Calculated properties

DFT (PBEsol) gives BaIrCl6 [R-3m, rhombohedral] an isotropic aggregate V_S of 1.569 km s⁻¹ and a θ_D from elastic constants of 180.0 K.
DFT (PBEsol) predicts that RbSrTlCl6 [P312, trigonal] has a Voigt–Reuss–Hill shear modulus of 4.43 GPa, a Hill-averaged Young's modulus of 11.85 GPa, a stiffness matrix element C11 of 24.68 GPa, a stiffness matrix element C12 of 15.67 GPa and a stiffness matrix element C13 of 8.82 GPa.
DFT (r2SCAN) predicts that LaScTa2O8 [C2, monoclinic] (-3% biaxial strain in the (100) plane, other dimensions held) has a strain energy of 28.91 meV per atom and an average in-plane stress (tensile positive) of -13.31 GPa.
SCAN gives Al3InGa2As2P4 [C2, monoclinic] (remark: doubtful: it includes the strain energy of another functional's geometry) an E_mix (ref. In2GaAsP2 and Al2GaAsP2, both I-4m2) of 2.822 meV per atom.